The Ga_In-Zr_In associate in bixbyite In2O3 (Ia-3, no. 206) was studied in HSE06, where its net spin moment (charge +1) equals 0 μB.
The Ga_Al-S_N associate in AlN was studied in HSE06, where its net spin moment (charge +1) equals 0 μB, its net spin moment (charge 0) equals 1 μB and its net spin moment (charge -1) equals 0 μB.
Fe_Ga in beta-Ga2O3 was studied in HSE06 (remark: another spin is within 0.1 eV), where its net spin moment (charge +1) equals 4 μB.
The Te_P-Zn_Ga associate in GaP was studied in HSE06, where its net spin moment (charge 0) equals 0 μB.
The P_Ge-V_Si associate in zincblende SiGe (atomically ordered alloy) was studied in HSE06, where its net spin moment (charge +1) equals 0 μB, its net spin moment (charge 0) equals 1 μB and its net spin moment (charge -2) equals 1 μB.
Within HSE06, interstitial O next to interstitial O in 4H-SiC (P63mc) (remark: O_i–O_i(+2) can rearrange into a lower defect) is found to have a net spin moment (charge +2) of 0 μB.
The Au_Si-In_Si associate in Si was studied in HSE06 (remark: another spin is within 0.1 eV), where its net spin moment (charge 0) equals 2 μB.
Hf on Zr's site next to interstitial O in monoclinic ZrO2 (P21/c) was studied in HSE06, where its net spin moment (charge +2) equals 0 μB, its net spin moment (charge 0) equals 0 μB and its net spin moment (charge -2) equals 0 μB.
The F_O-V_Si associate in zircon-type HfSiO4 was studied in HSE06 (remark: the host may rearrange around F_O–v_Si(+2); a lower state of F_O–v_Si(+2) may be missing; F_O–v_Si can rearrange into a lower defect), where its net spin moment (charge +2) equals 3 μB.
Sn_Hf in m-HfO2 was studied in HSE06, where its net spin moment (charge +1) equals 1 μB, its net spin moment (charge 0) equals 0 μB and its net spin moment (charge -2) equals 0 μB.
Within HSE06, the In_Ga-Sn_Ga associate in GaN is found to have a net spin moment (charge +1) of 0 μB.
The F_O-V_O associate in α-Al2O3 was studied in HSE06, where its net spin moment (charge +3) equals 0 μB, its net spin moment (charge +2) equals 1 μB, its net spin moment (charge +1) equals 0 μB, its net spin moment (charge 0) equals 1 μB and its net spin moment (charge -1) equals 0 μB.